| Crystal | Space group | Case | measured | Functional | Remark | Result |
|---|---|---|---|---|---|---|
| single gas-phase pair of neutral He and Ar atoms | - | lowest electronic state found, relative to the separated-atom limit | - | scalar-relativistic PBE0 | the same calculation in r2SCAN missed its lab check on noble gases' repulsion below 80 eV | energy relative to the separated atoms at R = 1.2 Å 10.61 eV; energy relative to the separated atoms at R = 1.3 Å 7.653 eV; energy relative to the separated atoms at R = 1.4 Å 5.458 eV; energy relative to the separated atoms at R = 1.5 Å 3.855 eV; energy relative to the separated atoms at R = 1.6 Å 2.699 eV; energy relative to the separated atoms at R = 1.8 Å 1.295 eV |
| *SiHCl → *SiH + *Cl over W(110) | - | - | - | rev-vdW-DF2 | - | TS Si···Cl distance (bond cleavage) 2.50 Å; magnitude of the imaginary vibrational wavenumber at the saddle point, slab kept rigid 106 cm-1; net adsorbate charge at the transition state from Bader analysis -0.67 e; zero-point vibrational energy correction to the forward reaction barrier -0.01 eV |
| Ge (germanium) | Fd-3m, no. 227 | compressed along the [100] axis, cell otherwise free to relax | - | r2SCAN | - | separation r(Ge–Ge) of the neighboring atoms pulled apart most under compression to 10% strain 2.437 Å; separation r(Ge–Ge) of the neighboring atoms pulled apart most under compression to 12% strain 2.437 Å; separation r(Ge–Ge) of the neighboring atoms pulled apart most under compression to 14% strain 2.439 Å; separation r(Ge–Ge) of the neighboring atoms pulled apart most under compression to 16% strain 2.442 Å; separation r(Ge–Ge) of the neighboring atoms pulled apart most under compression to 18% strain 2.445 Å; separation r(Ge–Ge) of the neighboring atoms pulled apart most under compression to 20% strain 2.450 Å |
| bare TiO2(101) (anatase) | - | reaction Hf(NMe2)3* → Hf(NMe2)2* + NMe2* (further dissociation; following Hf(NMe2)4 → Hf(NMe2)3* + NMe2*; the grafted Hf is bonded to three O of the surface), 1.16 nm² supercell | - | rev-vdW-DF2//r2SCAN+rVV10 | not checked against measurements | reaction energy (ΔE_rxn) 1.27 eV |
| oxygen vacancy with incorporated hydrogen near the interface between amorphous HfO2 and the amorphous SiO2 beneath it | - | 1.2 Å into the a-HfO2 from interface 1 | - | r2SCAN | one site in one model; a nearby site is lower; a lower state of another sort isn't counted; a lower structure may be missing; the passivant doesn't stay bonded at the defect; includes a wider rearrangement of the stack; not checked against measurements | binding energy relative to interstitial H 3.8 Å into amorphous HfO2, bound positive, Fermi level at the amorphous HfO2 valence band edge 0.06 eV; H dissociation energy to interstitial H 3.8 Å into a-HfO2, EF at mid-gap of a-HfO2 0.06 eV |
| vapor-phase conversion of TiCl4 to Ti(N(CH3)2)Cl3 by ligand exchange with SiH3N(CH3)2 (byproduct SiH3Cl) | - | - | - | r2SCAN-D4//ωB97X-D3(BJ) | not checked against measurements | enthalpy barrier at 298 K with respect to the free reactants on the singlet potential energy surface 34.5 kJ mol⁻¹ |
| gas-phase dissociative electron attachment e⁻ + SiHMe2Cl → SiHMeCl + CH3⁻ | - | - | - | CCSD(T)//ωB97X-D3(BJ) | not checked against measurements | thermochemical reaction threshold ΔE(0 K) 3.88 eV |
| Ti5Si3 (pentatitanium trisilicide) | P63/mcm, no. 193 | Ti self-interstitial (Ti_i) | - | RPBE + transition-state theory with r2SCAN vibrations | the same calculation in r2SCAN missed its lab check on diffusion in compounds; its lowest form is Ti on Si's site plus Si interstitial; uses lower magnetic states in which it wasn't relaxed | log10 Dd ∥ c (defect diffusivity in cm²/s, T = 300 °C) -8.8 |
| L12 Zr3Al | - | - | a = 4.372 Å (Cu3Au type) | r2SCAN | - | length of lattice vector a 4.377 Å |
| the gas-phase reaction [BFCl2]2 → 2 BFCl2 | - | - | - | ωB97M(2)//PBE0-D3(BJ) | not checked against measurements; the dimer is a loose pair | dissociation enthalpy ΔH at 298 K 5.6 kJ mol⁻¹ |
| splitting of surface-bound CHC into surface-bound C2 and one hydrogen adatom on the nickel/silicon-terminated (010) face of NiSi (b the shortest axis, c the longest) | - | - | - | harmonic transition-state theory on RPBE//rev-vdW-DF2 | the surface itself rearranges | 200 °C forward rate constant, log10(k/s⁻¹) 3.0; 300 °C forward rate constant, log10(k/s⁻¹) 4.8; 400 °C forward rate constant, log10(k/s⁻¹) 6.2; base-10 logarithm of the per-site reverse rate constant in s⁻¹ at 300 °C and unit coverages 7.4 |
| GaP (gallium phosphide) | F-43m, no. 216 | substitutional Se solute on the P site at a coherent (111) twin boundary, rotation-type twin, net charge +1, vs. the equivalent bulk site on whichever side of the polar fault is lower in energy | - | PBEsol on rescaled r2SCAN geometries (VASP) | not checked against measurements; uncertain by about 0.005 eV from the potential step across the fault | site energy ΔE in a hexagonal (h) stacking environment, 1.2 Å from the centre of the planar defect towards the cation-terminated face -0.024 eV; segregation energy E_seg (negative if favorable) in locally cubic stacking, 2.0 Å from the fault center on the anion-face side -0.001 eV |